r²SCAN gives Cu3 Ga8 Mg3 (space group No. 71) a single-crystal elastic constant C44 of 23.6 GPa, a single-crystal elastic constant C55 of 30.3 GPa and a single-crystal elastic constant C66 of 41.5 GPa. r²SCAN predicts that Rh4Ir5Pt (space group C2/m) has a single-crystal elastic constant C46 of -17.2 GPa.